Task: estimate the LAK on r²SCAN geometries result for an O atom (bonded to 2 In and 1 Ga; 2.86 Å from the defect) at an O vacancy holding two H (charge 0; as two H on metals; the missing O was bonded to 2 Ga and 1 Zn; nearest metals Ga at 1.9 Å, Zn at 2.1 Å, Ga at 2.2 Å, In at 3.4 Å and Ga at 3.7 Å) in low-density a-InGaZnO4 (ρ = 5.24 g/cm³) (remark: such values missed their lab check; a learned potential made the glass).
Answer: quadrupole coupling C_Q of ¹⁷O 4.37 MHz

Q: What does r²SCAN give for an O atom (bonded to 2 In and 1 Zn; 2.89 Å from the defect) at an O vacancy (charge +2; the missing O was bonded to 3 In and 1 Zn; nearest metals In at 2.4 Å, In at 2.4 Å, In at 2.5 Å, Zn at 2.5 Å and Zn at 3.2 Å) in amorphous indium gallium zinc oxide with an atomic ratio of In:Ga:Zn = 4:1:1 (remark: such values missed their lab check; a learned potential made the glass)?
A: The quadrupole coupling C_Q of ¹⁷O is 5.72 MHz and the field-gradient asymmetry η is 0.42.

Q: What does LAK on r²SCAN geometries give for an O atom (bonded to 3 In and 1 Zn; 2.11 Å from the defect) at interstitial H (charge +1; as a hydroxyl; nearest metals In at 2.5 Å, In at 2.7 Å, In at 2.7 Å, In at 2.7 Å and Zn at 2.7 Å) in amorphous indium gallium zinc oxide with an atomic ratio of In:Ga:Zn = 2:2:1 (remark: such values missed their lab check; a learned potential made the glass; includes a lasting rearrangement of the glass)?
A: The quadrupole coupling C_Q of ¹⁷O is -1.57 MHz.

Task: estimate the r²SCAN result for an O atom (bonded to 2 In, 1 Ga and 1 Zn; 2.96 Å from the defect) at interstitial H (charge -1; as H on metal; nearest metals Zn at 1.7 Å, Zn at 1.7 Å, Zn at 2.4 Å, Zn at 3.1 Å and In at 3.1 Å) in amorphous indium gallium zinc oxide with an atomic ratio of In:Ga:Zn = 1:3:2 (remark: such values missed their lab check; a learned potential made the glass; usually not the lowest form at this charge).
Answer: quadrupole coupling C_Q of ¹⁷O -2.15 MHz and field-gradient asymmetry η 0.75

Task: estimate the HSE06 on r²SCAN geometries result for an O atom (bonded to 3 In and 1 Zn; 3.33 Å from the defect) at an O vacancy (charge +2; the missing O was bonded to 4 In; nearest metals In at 2.4 Å, In at 2.4 Å, In at 2.5 Å, In at 2.7 Å and Zn at 3.0 Å) in indium zinc oxide (amorphous, 1 In per 2 Zn) (remark: such values missed their lab check; a learned potential made the glass; the structure isn't a minimum in HSE06).
Answer: quadrupole coupling C_Q of ¹⁷O 2.31 MHz

Q: What does LAK on r²SCAN geometries give for an O atom (bonded to 2 In, 1 Ga and 1 Zn; 3.03 Å from the defect) at an O vacancy holding one H (charge +1; as H on metal; the missing O was bonded to 1 In, 2 Ga and 1 Zn; nearest metals Ga at 1.8 Å, Zn at 1.9 Å, In at 2.6 Å, Ga at 2.9 Å and Ga at 3.3 Å) in amorphous indium gallium zinc oxide with an atomic ratio of In:Ga:Zn = 1:3:6 (remark: such values missed their lab check; a learned potential made the glass; includes a lasting rearrangement of the glass; the sign means little, as η is near 1)?
A: The quadrupole coupling C_Q of ¹⁷O is 3.98 MHz.

Task: estimate the r²SCAN result for an O atom (bonded to 1 In and 3 Ga at 1.82 to 2.50 Å) in amorphous indium gallium zinc oxide with an atomic ratio of In:Ga:Zn = 1:1:2 (non-defective cell, melt-quench realization 4) (remark: such values missed their lab check; a learned potential made the glass).
Answer: quadrupole coupling C_Q of ¹⁷O -3.35 MHz and field-gradient asymmetry η 0.68

Task: estimate the r²SCAN result for an O atom (bonded to 2 In and 1 Ga; 3.44 Å from the defect) at interstitial H (charge -1; as H on metal; nearest metals Ga at 1.6 Å, In at 2.5 Å, In at 2.7 Å, Ga at 3.2 Å and Ga at 3.3 Å) in amorphous In-Ga-Zn oxide (In:Ga:Zn = 3:2:1) (remark: such values missed their lab check; a learned potential made the glass; usually not the lowest form at this charge; includes a lasting rearrangement of the glass).
Answer: quadrupole coupling C_Q of ¹⁷O 5.36 MHz and field-gradient asymmetry η 0.42

Q: What does HSE06 on r²SCAN geometries give for an O atom (bonded to 2 In and 1 Ga; 3.63 Å from the defect) at interstitial H (charge +1; as a hydroxyl; nearest metals In at 2.5 Å, In at 2.7 Å, In at 2.7 Å, In at 2.9 Å and In at 3.0 Å) in amorphous In-Ga oxide (In:Ga = 3:1) (remark: such values missed their lab check; a learned potential made the glass; includes a lasting rearrangement of the glass)?
A: The quadrupole coupling C_Q of ¹⁷O is 5.59 MHz.

Task: estimate the r²SCAN result for an O atom (bonded to 1 In and 3 Zn; 3.02 Å from the defect) at an O vacancy (charge +2; the missing O was bonded to 1 In, 1 Ga and 2 Zn; nearest metals Zn at 2.1 Å, In at 2.5 Å, Ga at 2.6 Å, Zn at 2.7 Å and Zn at 3.5 Å) in amorphous In-Ga-Zn oxide (In:Ga:Zn = 4:2:3) (remark: such values missed their lab check; a learned potential made the glass; includes a lasting rearrangement of the glass).
Answer: quadrupole coupling C_Q of ¹⁷O 2.19 MHz and field-gradient asymmetry η 0.50

Task: estimate the HSE06 on r²SCAN geometries result for an O atom (bonded to 4 In; 3.24 Å from the defect) at an O vacancy holding one H (charge +1; as H on metal; the missing O was bonded to 3 In; nearest metals In at 1.9 Å, In at 2.0 Å, In at 2.9 Å, In at 3.6 Å and In at 3.7 Å) in am-In2O3 (remark: such values missed their lab check; a learned potential made the glass; the sign means little, as η is near 1).
Answer: quadrupole coupling C_Q of ¹⁷O 1.33 MHz

Task: estimate the HSE06 on r²SCAN geometries result for an O atom (bonded to 4 In; 3.78 Å from the defect) at an O vacancy (charge +2; the missing O was bonded to 1 In and 2 Ga; nearest metals Ga at 2.3 Å, In at 2.5 Å, Ga at 2.6 Å, In at 3.1 Å and In at 3.6 Å) in amorphous indium gallium zinc oxide with an atomic ratio of In:Ga:Zn = 2:1:1 (remark: such values missed their lab check; a learned potential made the glass).
Answer: quadrupole coupling C_Q of ¹⁷O 2.80 MHz